Calculated properties

| Crystal | Symmetry | Case | Method | Remark | Result |
|---|---|---|---|---|---|
| Sb interstitial in a-Ni50Zr50 | - | inserted into the largest voids, then relaxed, average over sites | RPBE on r²SCAN geometries | not checked against measurements; a learned potential made the glass | solution energy (against bulk Sb) -0.43 eV; solution energy at the easiest hop's saddle (against bulk Sb) 0.51 eV |
| vanadium nitride (V2N) | P-31m | Hf on the vanadium site, Δμi ≤ 0 and vacancy E_f ≥ 0 as the only bounds on the rich limits, no limits from other compounds | PBEsol on r²SCAN geometries | not checked against measurements | solution energy (V-rich, Hf from bulk Hf) 0.41 eV; solution energy (N-rich, Hf from bulk Hf) -1.28 eV |
| NiAl intermetallic | Pm-3m | Bi on the Ni site | RPBE on r²SCAN geometries | not checked against measurements; may not be converged with the cell's size | solution energy (against bulk Bi and bulk Ni) 5.09 eV |
| Na2Si2O5 glass | - | one Ar atom, energetically preferred site in one glass model, centered 2.35 Å from the nearest atom of the unperturbed network, closest approach Ar–Na at 2.73 Å | r²SCAN+rVV10 | not checked against measurements; a learned potential made the glass | solution energy (from the free gas, negative if bound) 0.27 eV; zero-point correction to the solution energy 0.02 eV |
| titanium aluminum nitride (Ti2AlN) | P63/mmc | Li on the Ti site | r²SCAN | not checked against measurements | solution energy (against bulk Li and bulk Ti) 1.87 eV |
| Cu | Fm-3m | La at a substitutional site | RPBE on r²SCAN geometries | not checked against measurements | solution energy (against bulk La) 1.66 eV |
| Y2Si2O7 glass | - | one N2 molecule, energetically preferred site in one glass model, centered 2.34 Å from the nearest atom of the unperturbed network, closest approach N–O at 2.45 Å | PBE0-D3(BJ) on r²SCAN+rVV10 geometries | not checked against measurements; a learned potential made the glass | solution energy (from the free gas, negative if bound) 0.55 eV |
| NbAl3 intermetallic | I4/mmm | Ru on the Nb site, Δμi ≤ 0 and vacancy E_f ≥ 0 as the only bounds on the rich limits, no limits from other compounds | PBEsol on r²SCAN geometries | not checked against measurements | solution energy (Nb-rich, Ru from bulk Ru) 0.64 eV; solution energy (Al-rich, Ru from bulk Ru) -1.05 eV |
| tantalum boride (TaB2) | P6/mmm | Na on the Ta site | RPBE on r²SCAN geometries | not checked against measurements | solution energy (against bulk Na and bulk Ta) 1.15 eV |
| titanium carbide (TiC) | Fm-3m | Rh at an interstitial site | optB86b-vdW on r²SCAN geometries | not checked against measurements; it pushes an atom of C off its site | solution energy (against bulk Rh) 6.85 eV |
| Ni interstitial in a-LaAlO3 | - | -1 charge state, Fermi level at the middle of the gap, averaged over supercells using the most stable site in each | DD-PBE0 on r²SCAN geometries | not checked against measurements; a learned potential made the glass; charge or spin leaves the guest in some cells | solution energy (against a free Ni atom) 0.29 eV |
| single Rh impurity in organosilicate low-k glass (SiCOH) with one methyl group for each three Si | - | +2 charge state, Fermi level at the middle of the gap, averaged over supercells using the most stable site in each | HSE06 on r²SCAN geometries | not checked against measurements; the glass is a bond-switching model | solution energy (against a free Rh atom) 1.11 eV |
| WN | Pm-3m | B trapped at a vacancy of W, B next to 3 N, including the vacancy's formation, B taken from α-rhombohedral B, removed W referred to the pure element | RPBE on rescaled r²SCAN geometries | not checked against measurements | solution energy (without zero-point energy) 2.74 eV |
| single Sc impurity in organosilicate low-k glass (SiCOH) with one methyl group for each three Si | - | +2 charge state, Fermi level at the middle of the gap, averaged over supercells using the most stable site in each | DD-PBE0 on r²SCAN geometries | not checked against measurements; the glass is a bond-switching model | solution energy (against a free Sc atom) -4.09 eV |
| niobium silicide (NbSi2) | P6222 | Pd on the Si site, Δμi ≤ 0 and vacancy E_f ≥ 0 as the only bounds on the rich limits, no limits from other compounds | optB86b-vdW on r²SCAN geometries | not checked against measurements | solution energy (Nb-rich, Pd from bulk Pd) 0.20 eV; solution energy (Si-rich, Pd from bulk Pd) 1.00 eV |
| tantalum silicide (TaSi2) | P6222 | In on the Ta site, Δμi ≤ 0 and vacancy E_f ≥ 0 as the only bounds on the rich limits, no limits from other compounds | r²SCAN | not checked against measurements | solution energy (Ta-rich, In from bulk In) 5.10 eV; solution energy (Si-rich, In from bulk In) 3.72 eV |
| an extra Rh atom in amorphous Zr2Al2O7 | - | charge 0, mean over cells' lowest sites | r²SCAN+rVV10 on r²SCAN geometries | not checked against measurements; a learned potential made the glass | solution energy (against bulk Rh) 2.86 eV; solution energy (against a free Rh atom) -2.93 eV |
| Hf | P63/mmc | Si at an interstitial site | PBEsol on r²SCAN geometries | not checked against measurements | solution energy (against bulk Si) 0.86 eV |
| single added Mg atom in borophosphosilicate glass of composition B:P:Si = 3:2:14 | - | total cell charge 0, mean over cells of the lowest-energy site | DD-PBE0 on r²SCAN geometries | not checked against measurements; the glass is a bond-switching model | solution energy (against a free Mg atom) -3.07 eV |
| B interstitial in a-Ru70Ta30 | - | inserted into the largest voids, then relaxed, average over sites | r²SCAN | not checked against measurements; a learned potential made the glass | solution energy (against bulk B) -1.00 eV; solution energy at the easiest hop's saddle (against bulk B) 0.08 eV |
| tantalum nitride (TaN) | P-62m | Ga on the Ta site, lowest-energy inequivalent site, rich limits bounded by the elemental phases or spontaneous vacancy formation, competing compounds not considered | optB86b-vdW on r²SCAN geometries | not checked against measurements; may not be converged with the cell's size | solution energy (Ta-rich, Ga from bulk Ga) 3.14 eV; solution energy (N-rich, Ga from bulk Ga) 0.46 eV |
| tantalum nitride (Ta2N) | P-31m | Os on the Ta site, Δμi ≤ 0 and vacancy E_f ≥ 0 as the only bounds on the rich limits, no limits from other compounds | r²SCAN | not checked against measurements | solution energy (Ta-rich, Os from bulk Os) 2.92 eV; solution energy (N-rich, Os from bulk Os) 1.38 eV |
| tantalum nitride (Ta4N3) | I4/mmm | Rh on the Ta site, rocksalt superstructure with ordered vacancies, minimum over the inequivalent sites | RPBE on r²SCAN geometries | not checked against measurements | solution energy (against bulk Rh and bulk Ta) 1.57 eV |
| PtAl2 | Fm-3m | Ca on Al's site | r²SCAN | not checked against measurements | solution energy (against bulk Ca and bulk Al) 1.17 eV |
| zirconium boride (ZrB2) | P6/mmm | Nb on the Zr site, Δμi ≤ 0 and vacancy E_f ≥ 0 as the only bounds on the rich limits, no limits from other compounds | RPBE on r²SCAN geometries | not checked against measurements; may not be converged with the cell's size | solution energy (Zr-rich, Nb from bulk Nb) 0.81 eV; solution energy (B-rich, Nb from bulk Nb) -2.18 eV |
| Ti3SiC2 | P63/mmc | interstitial Ge | r²SCAN | not checked against measurements; it pushes an atom of Si off its site | solution energy (against bulk Ge) 1.02 eV |
| IrAl intermetallic | Pm-3m | Ta on the Al site | r²SCAN | not checked against measurements; the ideal crystal is unstable in this method; may not be converged with the cell's size | solution energy (against bulk Ta and bulk Al) 2.10 eV |
| RhSi | Pnma | Pt on Rh's site | PBEsol on r²SCAN geometries | not checked against measurements | solution energy (against bulk Pt and bulk Rh) 0.21 eV |
| MoSi2 | I4/mmm | In on Si's site, rich limits set by the pure elements or spontaneous vacancies, ignoring other compounds | r²SCAN | not checked against measurements; may not be converged with the cell's size | solution energy (Mo-rich, In from bulk In) 1.52 eV; solution energy (Si-rich, In from bulk In) 2.22 eV |
| GeSe glass | - | one H2O molecule, energetically preferred site in one glass model, centered 1.11 Å from the nearest atom of the unperturbed network, closest approach O–Ge at 2.00 Å | r²SCAN on r²SCAN+rVV10 geometries | not checked against measurements; a learned potential made the glass | solution energy (from the free gas, negative if bound) -0.28 eV |
| an extra Ge atom in amorphous Zr2Al2O7 | - | charge 0, mean over cells' lowest sites | DD-PBE0 on r²SCAN geometries | not checked against measurements; a learned potential made the glass | solution energy (against a free Ge atom) -0.45 eV |
| tungsten carbide (W2C) | P-31m | vanadium on the W site | optB86b-vdW on r²SCAN geometries | not checked against measurements | solution energy (against bulk V and bulk W) -1.02 eV |